DFT results

VNbN2 (P3m1) by PBE (remark: without LO-TO splitting) → highest zone-center phonon 628 cm-1
Pb4Pt (Ccce) by MACE-MPA-0 (machine-learned potential) (remark: without LO-TO splitting) → highest zone-center phonon 97 cm-1
Pt2Zr2GeSi (R3m) by PET-OMat-S+D3(BJ) (machine-learned potential) (remark: without LO-TO splitting) → highest zone-center phonon 294 cm-1
TaTiSi2 (P-6m2) by PET-OMAD-S (machine-learned potential) (remark: without LO-TO splitting) → highest zone-center phonon 431 cm-1
Bi2La (Cmce) by PBEsol (remark: without LO-TO splitting) → highest zone-center phonon 130 cm-1
As4P3Br3 (Cm) by PBE+D3(BJ) (remark: without LO-TO splitting) → highest zone-center phonon 368 cm-1
NiAgIn3 (P3m1) by PBE (remark: without LO-TO splitting) → highest zone-center phonon 189 cm-1
InAl4P3As2 (R3m) by PBE (remark: without LO-TO splitting) → highest zone-center phonon 440 cm-1
Al2Ga3AsSb4 (Imm2) by SevenNet-0 (machine-learned potential) (remark: without LO-TO splitting) → highest zone-center phonon 304 cm-1
NiPdSi2 (Pmmn) by PET-OMat-S (machine-learned potential) (remark: without LO-TO splitting) → highest zone-center phonon 398 cm-1
Zr2PtNi (Amm2) by PBEsol (remark: without LO-TO splitting) → highest zone-center phonon 198 cm-1
Ag2Pt3 (C2/m) by EAM (force field) (remark: without LO-TO splitting) → highest zone-center phonon 198 cm-1
AgCoSi4 (R-3m) by SevenNet-0 (machine-learned potential) (remark: doubtful: it relaxed to a cell whose proportions differ from the given one's by over 8%; without LO-TO splitting) → highest zone-center phonon 401 cm-1
CdMnTe2 (P-3m1) by PBE (remark: without LO-TO splitting) → highest zone-center phonon 149 cm-1
ZnCdAsI (R3m) by PET-MAD-S 1.6 (machine-learned potential) (remark: without LO-TO splitting) → highest zone-center phonon 266 cm-1
AgIrRu2 (Pmmm) by PBE (remark: without LO-TO splitting) → highest zone-center phonon 199 cm-1
AgInCuSn (Pmn21) by SevenNet-l3i5 (machine-learned potential) (remark: without LO-TO splitting) → highest zone-center phonon 153 cm-1
FeCoB (Ima2) by PET-OMat-S (machine-learned potential) (remark: without LO-TO splitting) → highest zone-center phonon 532 cm-1
Cd2AsCl (R3m) by PBEsol (remark: without LO-TO splitting) → highest zone-center phonon 225 cm-1
Al2Ga2InAs5 (R3m) by PBEsol (remark: without LO-TO splitting) → highest zone-center phonon 365 cm-1
ZnBe3S2Te2 (R3m) by PBE (remark: without LO-TO splitting) → highest zone-center phonon 588 cm-1
PtSnS2Se2 (Pm) by PBE+D3(BJ) (remark: without LO-TO splitting) → highest zone-center phonon 308 cm-1
TiNbC (P3m1) by PET-OMAD-S (machine-learned potential) (remark: without LO-TO splitting) → highest zone-center phonon 630 cm-1
Pt2GeSi (Pmn21) by SevenNet-0 (machine-learned potential) (remark: without LO-TO splitting) → highest zone-center phonon 362 cm-1
VTiGe2Si2 (F222) by PET-MAD-S 1.6 (machine-learned potential) (remark: without LO-TO splitting) → highest zone-center phonon 370 cm-1
Ga2InP2As (Imm2) by PBE (remark: without LO-TO splitting) → highest zone-center phonon 349 cm-1
Zr2HfCN2 (P-3m1) by PET-OMat-S (machine-learned potential) (remark: without LO-TO splitting) → highest zone-center phonon 589 cm-1
Sn3GeS4Se4 (P3m1) by PET-OMat-S+D3(BJ) (machine-learned potential) (remark: without LO-TO splitting) → highest zone-center phonon 316 cm-1
NbTiBa2S6 (P-3m1) by MACE-MPA-0 (machine-learned potential) (remark: without LO-TO splitting) → highest zone-center phonon 356 cm-1
Hg5STe4 (Imm2) by PBEsol (remark: without LO-TO splitting) → highest zone-center phonon 239 cm-1
CuCoSi2 (Pmc21) by MACE-MPA-0 (machine-learned potential) (remark: doubtful: it relaxed to a cell whose proportions differ from the given one's by over 8%; without LO-TO splitting) → highest zone-center phonon 343 cm-1
GaInS2 (Pmn21) by PBEsol (remark: without LO-TO splitting) → highest zone-center phonon 357 cm-1